- amorphous phase of In-Ga-Zn-O with 2:1:1 cation stoichiometry, Zn atom (neighbours O at 1.93, 1.95, 2.01 and 2.17 Å; nearest metal In at 2.97 Å; 2.18 Å from the defect) at an O vacancy (charge +1; the missing O was bonded to 3 In and 1 Zn; nearest metals In at 2.1 Å, Zn at 2.2 Å, In at 2.3 Å, In at 2.5 Å and Ga at 3.3 Å): HSE06 on r²SCAN geometries (remark: a learned potential made the glass; it may ionize in a larger cell; this form is never the stable one in HSE06) s contribution to the local spin moment in the PAW sphere 0.008 electrons, on-site p spin magnetisation within the PAW radius 0.004 electrons, atomic d spin population ρd within the PAW radius 0.003 electrons
- diamond cubic Si [Fd-3m], Cu on Si's site, charge +1, spin 1, about C3v symmetry, nucleus: Si with 4 Si at 2.35 to 2.36 Å, 5.94 Å from the atom with the most spin, mean of 6 alike: HSE06 (remark: the ground state is unsure) N↑ − N↓ in the atom's Voronoi cell 0.031 electrons, atomic s spin population ρs (PAW sphere) 0.002 electrons, spin-up minus spin-down p occupation in the atom's PAW sphere 0.013 electrons, Nd↑ − Nd↓ in the atom's PAW sphere 0.001 electrons
- bare (0001) face of ruthenium, reaction Ru(PhEt)(Et-chd) → Ru(PhEt)* + Et-chd* (Ru(PhEt)(Et-chd) = (1-ethyl-1,4-cyclohexadiene)(ethylbenzene)ruthenium) at a full inhibitor layer of ethanol (bound by EtOH → C2H5O* + ½ H2; 5.7 per nm²), less one molecule per cell,, supercell area of 1.57 nm²: optB88-vdW//r²SCAN+rVV10 (remark: not checked against measurements; the inhibitors move aside, over an unknown barrier) energy change of reaction from isolated reactants to adsorbed products 0.50 eV
- beta-Si3N4 (0001) with 6.0 OH and 6.0 NH groups per nm², dimethylbis(methylcyclopentadienyl)hafnium adsorbed, supercell area of 1.50 nm²: transition-state theory on optB88-vdW//r²SCAN+rVV10 (remark: not checked against measurements; the slab has a lower form) Arrhenius activation energy of molecular desorption at 250 °C 0.80 eV, lg(k_des/s⁻¹), molecular desorption, T = 150 °C 8.3, lg(k_des/s⁻¹), molecular desorption, T = 250 °C 10.2, lg(k_des/s⁻¹), molecular desorption, T = 350 °C 11.4, lg(k_des/s⁻¹), molecular desorption, T = 450 °C 12.3
- α-cristobalite SiO2(101) surface with 4.9 single silanol groups per nm², Mo atom (in C3H7Cl3MoO; bonded to O and 3 Cl, and to 2 O of the surface) of the adsorbed product of the step O-MoCl4* + iPrOH → O-MoCl3(OiPr)* + HCl (earlier: MoCl5 binds at O-H and loses Cl as HCl), adsorbed at an areal density of 0.61/nm²: HSE06 ΔSCF on r²SCAN+rVV10 geometries (remark: not checked against measurements; the product may have lower forms; about the mean of a spin-split line; functionals disagree widely; less sure for a transition metal in a compound) core-level Mo 3d5/2 binding-energy shift (relative to Mo bonded to 6 C in gaseous hexacarbonylmolybdenum) 4.02 eV
- Sn on Ge's site in free-standing monolayer GeSe (puckered): HSE06 (remark: a lower bound, as the guest's own compounds aren't counted; not checked against measurements) E_form (neutral, Ge-rich, α-Sn reservoir) -0.38 eV, E_form (neutral, Se-rich, α-Sn reservoir) -0.74 eV
- amorphous TiO2 with 4.1 OH/nm², reaction O-H* + Hf(NMe2)4 → O-Hf(NMe2)3* + HNMe2 (Hf(NMe2)4 = tetrakis(dimethylamido)hafnium) at a full inhibitor layer of butanethiol (bound by BuSH + OH* → C4H9S* + H2O; 2.7 per nm²), less one molecule per cell,, surface cell area 1.46 nm², p = 10 Pa: transition-state theory on rev-vdW-DF2//r²SCAN+rVV10 (remark: not checked against measurements; one patch of a glass that a learned potential made; with estimated vibrations) activation energy from the local Arrhenius slope for gaseous product desorption at 250 °C 0.60 eV, log10 of the first-order rate constant for desorption of the gaseous product in s⁻¹ at 250 °C 12.2
- reaction in which the HF2⁻ anion, accompanied by the NH4⁺ cation, splits the Si–O bond of Si(CH3)(OH)2–OSiH3 (a cluster model of a low-permittivity organosilicate) in water, 1 M pre-complexed etchant, +3 explicit H2O, associative route: ωB97M-V/C-PCM//B3LYP-D4 (remark: this method missed its lab check; the change with temperature is unreliable) log10 of the reaction rate per bond in 1/s from the Eyring equation at 80 °C with the preassociated etchant complex at 1 M -0.8
- the reaction AlCl3F* → AlCl2F* + Cl* on Al/Rh-terminated RhAl(110): optB88-vdW//rev-vdW-DF2 (remark: the same calculation in rev-vdW-DF2 missed its lab check) forward barrier Ea,fwd, referenced to the adsorbed reactant 0.52 eV
- gas-phase dissociative electron attachment e⁻ + ZrCl(OMe)2 → Zr(OMe)2⁻ + Cl: PBE0-D3(BJ)//ωB97X-D3(BJ) (remark: not checked against measurements) thermodynamic threshold energy at 0 K 4.89 eV
- HCHO* → HCO* + H* on Pt(111): harmonic transition-state theory on RPBE//rev-vdW-DF2 300 °C reverse rate constant per site at unit coverages, log10(k/s⁻¹) 1.3, reactive sticking coefficient at 300 °C (log10) -6.6
- splitting of chemisorbed Ir(CH2CHCH) into a iridium adatom and adsorbed CH2CHCH on Ir(111): rev-vdW-DF2 (remark: the saddle has no imaginary mode on a rigid slab) Ir-C bond length in the transition state (breaking bond) 2.78 Å, net Bader charge of the adsorbate at the transition state -0.34 e, ZPE(TS) − ZPE(reactant state) -0.03 eV
- aqueous cleavage of the Si-Cl bond of Si(SiH3)3-Cl (a cluster model of silicon after a halogen's etch) by water (helped by F⁻), 3 additional explicit water molecules, 1 M etchant, direct pathway without adduct formation: PBE0-D3(BJ)/SMD//B3LYP-D4 (remark: this method missed its lab check; rough, as its top isn't a saddle) ΔG‡ at 25 °C (maximum rise in G from the reactants or any prior on- or off-path minimum) 57.8 kJ mol⁻¹, log10 of the per-bond transition state theory rate in s⁻¹ at 25 °C in 1 M etchant 2.7
- SiGe (space group F-43m) doped with 2.2×10²⁰ cm⁻³ In occupying 0.926% of the Si sublattice, chemically ordered alloy, periodic neutral impurities, r2SCAN lattice of the undoped host, spin-orbit coupling neglected: r²SCAN (remark: the same calculation in HSE06 missed its lab check) hole conductivity effective mass 0.302 m₀, plasma energy Ep without background dielectric screening 0.995 eV
- pristine monoclinic HfO2(-111), surface Hf atom (bonded to 5 O, and to F of the adsorbate; 1.2 Å below the adsorbate-free surface's top heavy atom) beside reacted ClF3 (split into ClF (on O) and 2 × F (on Hf)), adsorbed at an areal density of 0.76/nm²: r²SCAN ΔSCF on r²SCAN+rVV10 geometries (remark: its lab check passed, but had no case like this; its calibration, in a metal, may not carry over; other products may be lower; less sure for a transition metal in a compound) Hf 4f7/2 BE (vs. E_vac of the adsorbate-free surface, one-point calibration to experiment) 21.92 eV
- S adatom on free-standing monolayer h-BN: r²SCAN+rVV10 with spin–orbit coupling (remark: such values missed their lab check) acceptor level (0/-) above Ev 3.06 eV, vacuum-referenced (0/-1) charge transition level -2.98 eV
- amorphous phase of In-Ga-Zn-O with 1:4:1 cation stoichiometry, O atom (bonded to 3 In at 2.03 to 2.10 Å), melt-quench model no. 2, without defects: r²SCAN (remark: such values missed their lab check; a learned potential made the glass) ¹⁷O quadrupolar coupling constant C_Q 6.25 MHz, asymmetry parameter of the nuclear quadrupole interaction 0.20
- amorphous In-Zn mixed oxide with a molar In-to-Zn ratio of 1:1, O atom (neighbours Zn at 1.96 Å (which has 4 O), In at 2.04 Å (5 O), In at 2.14 Å (5 O); 3.66 Å from the defect) at an O vacancy holding two H (charge +1; as two H on metals; the missing O was bonded to 2 In and 1 Zn; nearest metals Zn at 1.8 Å, In at 2.1 Å, In at 2.2 Å, In at 3.2 Å and In at 3.4 Å): LAK on r²SCAN geometries (remark: a learned potential made the glass; the structure isn't a minimum in HSE06; this form is never the stable one in HSE06) isotropic component of the ¹⁷O hyperfine tensor -12.8 MHz, ¹⁷O hyperfine principal value (smallest in magnitude) -2.1 MHz, principal ¹⁷O hyperfine coupling constant of intermediate magnitude -2.3 MHz, largest-magnitude ¹⁷O A-tensor principal component -33.9 MHz
- diffusion of the Sc self-interstitial along the coincidence interface of Al3Sc(111) with two sheets of graphene, matched at 3:16 surface cells, rotated by 30°, graphene strained by 1.8% and 1.8%: rev-vdW-DF2 (remark: the same calculation in r2SCAN missed its lab check; an idealized interface) ΔEm ([10-1]) 0.81 eV, ΔEm ([-12-1]) 0.81 eV
- gaseous Sb(NH2)2, name: diamidoantimony: binary-encounter-Bethe (BEB) theory on Hartree-Fock orbitals with an ωB97M-V threshold (remark: not checked against measurements) total electron-impact ionization cross section at 8 eV 0.239 Å², total electron-impact ionization cross section at 10 eV 0.705 Å², total electron-impact ionization cross section at 12 eV 1.36 Å², total electron-impact ionization cross section at 15 eV 2.66 Å², total electron-impact ionization cross section at 20 eV 4.71 Å², total electron-impact ionization cross section at 30 eV 7.51 Å²
- gas-phase reaction Si(CH3)3(N(CH3)2) + Si(O)(OSiH3)3 → Si(CH2)(CH3)2(N(CH3)2) + Si(OH)(OSiH3)3, second reactant: a molecular model of a non-bridging oxygen, which is an Si-O radical; surface modeled: silica: transition-state theory with Eckart tunneling on ωB97M-V//ωB97X-D3(BJ) (remark: not checked against measurements; overstated, as the saddle lies below the reactants) log10 per-collision reaction probability (HPL, 100 °C) -5.3, log10 per-collision reaction probability (HPL, 200 °C) -6.0, log10 per-collision reaction probability (HPL, 300 °C) -6.4, log10 per-collision reaction probability (HPL, 400 °C) -6.7
- CH2CCHCHCHCHCC adsorbed on Si-terminated PtSi(011) (axes b < a < c): RPBE//rev-vdW-DF2 (remark: the same calculation in rev-vdW-DF2 missed its lab check) formation energy relative to CH4(g) and H2(g) 11.46 eV
- product adduct in the gas-phase ligand-exchange reaction of TiCl4 with AlH(CH3)2 to give TiHCl3 and Al(CH3)2Cl, singlet spin state: r²SCAN-D4//ωB97X-D3(BJ) (remark: not checked against measurements) ΔH_298 with respect to the isolated reactants -69.0 kJ mol⁻¹
- a single Co adatom on bare CoSi2(111), ending in a Si-Co-Si trilayer: RPBE (remark: the same calculation in r2SCAN+rVV10 missed its lab check on barriers) Ea for hopping along the fast-diffusion direction 1.727 eV